Simulation summary

Within HSE06, Se on C's site in 4H-SiC (space group P63mc) (on the hexagonal site of C, net spin 1 μB at charge +1 and 0 μB at charge 0) is found to have a (+1/0) donor level above the valence band of 2.74 eV and a (+1/0) donor level below the conduction band of 0.40 eV.
C on N's site next to interstitial H in wurtzite AlN (space group P63mc) (in its lowest form at each charge) was studied in r2SCAN (remark: not checked against measurements), where its (+1/0) donor level above the valence band equals 0.09 eV, its rate of change with pressure of E$_{T}$ − E$_{V}$ for the (+1/0) level equals -5 meV/GPa and its pressure dependence of the (+1/0) level depth below E$_{C}$, d(E$_{C}$ − E$_{T}$)/dP equals 47 meV/GPa.
A F interstitial next to F on the O site in monoclinic HfO$_{2}$ (space group P2$_{1}$/c) (most stable configuration of each charge state) was studied in HSE06 (remark: not checked against measurements), where its (0/-1) acceptor level above the valence band equals 5.64 eV, its rate of change with pressure of E$_{T}$ − E$_{V}$ for the (0/-1) level equals 16 meV/GPa and its pressure dependence of the (0/-1) level depth below E$_{C}$, d(E$_{C}$ − E$_{T}$)/dP equals -16 meV/GPa.
Ru on the Y site in Y$_{3}$Al$_{5}$O$_{12}$ garnet was studied in DD-RSH-CAM (remark: less sure for a partly filled d or f shell; the host's gap may be too wide), where its (-1/-2) double acceptor level above the valence band equals 7.12 eV and its (-1/-2) double acceptor level below the conduction band equals 0.97 eV.
Within DD-RSH-CAM, interstitial Al in α-Si3N4 (space group P31c) (remark: a lower state may be missing; the guest may have taken a host atom's site; this method missed its lab check) is found to have a (+2/+1) double donor level above the valence band of 2.95 eV, a (+2/+1) double donor level below the conduction band of 4.30 eV, a (+1/0) donor level above the valence band of 4.03 eV, a (+1/0) donor level below the conduction band of 3.22 eV, a (0/-1) acceptor level above the valence band of 4.68 eV and a (0/-1) acceptor level below the conduction band of 2.57 eV.
Within r2SCAN, a-SiOₓ with x = 1.5 and one extra In atom (most stable site in each amorphous cell, cell-averaged) (remark: not checked against measurements; the glass is a bond-switching model; charge or spin leaves the guest in some cells; a charge between them is left out, as it didn't stay on the guest; inside a band) is found to have a (+3/+1) transition level above the valence band of -0.83 eV.
Within r2SCAN+rVV10, Mo_ad on free-standing ML h-BN (remark: the electrons may not be bound; such values missed their lab check) is found to have a (0/-1) acceptor level above the valence band of 5.23 eV and an ε(0/-1) − E$_{vac}$ of -0.81 eV.
Mn on the W site in 2H-WS$_{2}$ was studied in DD-RSH-CAM (remark: less sure for a partly filled d or f shell; this method missed its lab check), where its (0/-1) acceptor level above the valence band equals 0.46 eV and its (0/-1) acceptor level below the conduction band equals 1.16 eV.
Within HISS, a missing O atom next to Si on the Ga site in monoclinic InGaZnO$_{4}$ (space group P2/m) (ordered cation arrangement, at the O site with 1 Ga and 3 In nearest neighbours, mean distance 2.15 Å, net magnetization 1 μB in charge state +2 and 0 μB in charge state +1, metastable structure in charge state +1) (remark: one charge is never the lowest (negative U); the pair isn't bound at some charges; this method missed its lab check) is found to have a (+2/+1) double donor level above the valence band of 3.34 eV and a (+2/+1) double donor level below the conduction band of 0.70 eV.
Within HSE06, Nb on S's site in free-standing monolayer 2H-MoS2 (remark: such values missed their lab check) is found to have a (+1/0) donor level above the valence band of 0.94 eV, a (+1/0) donor level below the conduction band of 1.29 eV, an ε(+1/0) − E$_{vac}$ of -5.44 eV, a (0/-1) acceptor level above the valence band of 2.31 eV, a (0/-1) acceptor level below the conduction band of -0.09 eV and an ε(0/-1) − E$_{vac}$ of -4.06 eV.
A missing Ga atom next to Sn on the Ga site in GaN (overall spin moment 3 μB when the defect charge is +1, 2 μB when it is 0) was studied in r2SCAN (remark: the spin is unsure; this method missed its lab check), where its (+1/0) donor level above the valence band equals 0.38 eV and its (+1/0) donor level below the conduction band equals 1.98 eV.
Within HSE06 on r2SCAN geometries, an interstitial Rh in 42% H a-SiC:H (most stable site in each amorphous cell, cell-averaged) (remark: not checked against measurements; the glass is a bond-switching model; a charge between them is left out, as it didn't stay on the guest; inside a band) is found to have a (+3/+1) transition level above the valence band of -0.24 eV.
Within HISS, Se on the O site in α-Al$_{2}$O$_{3}$ (space group R$\bar{3}$c) (total magnetization (μB): 1 for q = +3, 0 for q = +2, metastable minimum for q = +3) (remark: one charge is never the lowest (negative U); this method missed its lab check) is found to have a (+3/+2) triple donor level above the valence band of 1.65 eV and a (+3/+2) triple donor level below the conduction band of 7.79 eV.
Si on the Se site in 2H-WSe$_{2}$ was studied in HSE06, where its (0/-1) acceptor level above the valence band equals 0.57 eV and its (0/-1) acceptor level below the conduction band equals 0.95 eV.
Within r2SCAN+rVV10, substitutional Pb on the Sn site in freestanding 1T-SnS$_{2}$ monolayer (remark: the carrier is lower when delocalised; one charge is never the lowest in HSE06 (negative U); such values missed their lab check) is found to have a (+2/+1) double donor level above the valence band of 0.03 eV, a (+2/+1) double donor level below the conduction band of 1.92 eV, an ε(+2/+1) − E$_{vac}$ of -7.08 eV, a (+1/0) donor level above the valence band of -0.68 eV, a (+1/0) donor level below the conduction band of 2.64 eV and an ε(+1/0) − E$_{vac}$ of -7.80 eV.
C on the O site in orthorhombic HfZrO$_{4}$ (space group Cmmm) (at the 4g position coordinated by 1 Hf and 2 Zr atoms, mean bond length 2.10 Å) was studied in HSE06 (remark: the host's gap may be too narrow), where its (+4/+3) transition level above the valence band equals 2.87 eV, its (+4/+3) transition level below the conduction band equals 2.45 eV, its (+3/-1) transition level above the valence band equals 2.89 eV, its (+3/-1) transition level below the conduction band equals 2.43 eV, its (-1/-2) double acceptor level above the valence band equals 3.12 eV and its (-1/-2) double acceptor level below the conduction band equals 2.20 eV.